Compound; Space group; Theory; ρ × λ (worst axis) [×10⁻¹⁶ Ω m²]
tetragonal Ti2Cu3 intermetallic; I4/mmm, no. 139; r²SCAN; 41.9
tetragonal CuAgZn2 intermetallic; I-4m2, no. 119; r²SCAN; 12.7